Calculated properties

Q: What does GGA-PBEsol give for the point defect Sn_{Al} in tantalum aluminum silicide Ta5AlSi2 (Fmmm, #69) (1 of 4 replaced)?
A: The substitutional energy is 0.6 eV.

Q: What does HSE give for the point defect Pb_{Al} (5-fold site) in barium magnesium aluminum germanide Ba2MgAl3Ge4 (C222, #21) (1 of 9 replaced)?
A: The substitutional energy is 0.9 eV.

Task: estimate the r²SCAN-L result for the point defect I_{Te} in Pd7GaAs2Te2 (I4/mmm, #139) (1 of 4 replaced) (remark: doubtful).
Answer: substitutional energy 0.3 eV

Q: What does r²SCAN give for Te substituting for Se in a sheet of CoSe (1 in 18)?
A: The substitutional energy is 0.4 eV.

Task: estimate the vdW-DF2 result for the point defect Re_{Ti} in LiNbO3-type ZnTiO3 (1 of 8 replaced) (remark: doubtful: it includes the strain energy of another functional's geometry).
Answer: substitutional energy 5.9 eV

Q: What does r²SCAN+D3(BJ)-ATM give for Ca substituting for Y in M'-YTaO4 (P2/c) (1 in 4)?
A: The substitutional energy is 4.5 eV.

Task: estimate the rVV10 result for a vanadium dopant on a Nb site in NbOI3 (C2, #5) (1 of 6 replaced).
Answer: substitutional energy 1.0 eV

Task: estimate the PET-OMat-S (machine-learned potential) result for the point defect Fe_{Mn} in manganese palladium telluride MnPdTe (R3m, #160) (1 of 8 replaced).
Answer: substitutional energy 1.0 eV

Task: estimate the HSE result for the point defect Mn_{Ta} in tantalum sulfide TaS2 (R-3m, #166) (1 of 8 replaced) (remark: doubtful: it includes the strain energy of another functional's geometry).
Answer: substitutional energy 1.4 eV

Q: What does GGA-PBEsol give for the point defect F_{O} (6-fold site) in calcium tantalum oxide Ca6TaO8 (I4/mmm, #139) (1 of 16 replaced)?
A: The substitutional energy is 1.5 eV.

Q: What does HSE give for the point defect Cl_{S} in cesium gold sulfide CsAu3S2 (P-3m1, #164) (1 of 12 replaced)?
A: The substitutional energy is 0.8 eV.

Task: estimate the optB88-vdW result for the point defect Pd_{In} in damiaoite (PtIn2) (1 of 16 replaced) (remark: doubtful: it includes the strain energy of another functional's geometry).
Answer: substitutional energy 0.4 eV

Q: What does r²SCAN give for the point defect Ga_{Hg} (site 3 of 3) in cadmium mercury zinc sulfide CdHg3ZnS5 (Cm, #8) (1 of 9 replaced) (remark: doubtful)?
A: The substitutional energy is -0.8 eV.

Task: estimate the GGA-PBEsol result for the point defect Ge_{In} (site 2 of 6) in In6NP4As (P3m1, #156) (1 of 18 replaced) (remark: doubtful).
Answer: substitutional energy 0.6 eV

Q: What does r²SCAN give for the point defect Br_{Te} (site 2 of 2) in palladium telluride PdTe2 (Pnma, #62) (1 of 16 replaced)?
A: The substitutional energy is 0.1 eV.

Q: What does MS0 give for Te substituting for S (site 2 of 3) in Ta2PdS6 (C2/m) (1 in 18) (remark: doubtful: it includes the strain energy of another functional's geometry)?
A: The substitutional energy is 0.9 eV.